m-hafnium dioxide, La_Hf–Li_i center, spin-1 center in the +2 charge state, symmetry close to C1 / r2SCAN on HSE06 geometries / sum of Hf atomic spin populations -0.06 electrons / sum of La atomic spin populations 0.04 electrons / sum of Li atomic spin populations -0.01 electrons / sum of O atomic spin populations 2.02 electrons
hafnon (hafnium orthosilicate), N_O–Ti_Hf center, 0 charge state, S = 1/2, symmetry close to Cs / r2SCAN on HSE06 geometries / sum of Hf atomic spin populations -0.01 electrons / sum of N atomic spin populations 0.85 electrons / sum of O atomic spin populations 0.17 electrons / sum of Si atomic spin populations 0.01 electrons / sum of Ti atomic spin populations -0.02 electrons
HfZrO4 (Pc), Y on Hf's site next to Y on Zr's site, polar orthorhombic phase, Hf and Zr in alternate (001) planes, charge -1, spin 1/2, about C1 symmetry / DD-PBE0 on HSE06 geometries (remark: this charge is never the stable one) / sum of Hf atomic spin populations -0.03 electrons / sum of O atomic spin populations 1.04 electrons / sum of Y atomic spin populations 0.00 electrons / sum of Zr atomic spin populations -0.01 electrons
m-zirconium oxide, Hf_Zr–Si_Zr center, spin-1/2 center with charge -1 and roughly C1 symmetry / DD-PBE0 on HSE06 geometries / sum of Hf atomic spin populations 0.01 electrons / sum of O atomic spin populations 0.34 electrons / sum of Si atomic spin populations 0.61 electrons / sum of Zr atomic spin populations 0.04 electrons
magnesia (MgO), Hf_Mg defect, q = 0, S = 1, near-C2h point group / HSE06 / sum of Hf atomic spin populations 1.12 electrons / sum of Mg atomic spin populations 0.29 electrons / sum of O atomic spin populations 0.59 electrons